Cr2Mn3Ta in No. 65 | DFT (PBEsol) | mean distance from Mn to its 8 nearest neighbours 2.489 Å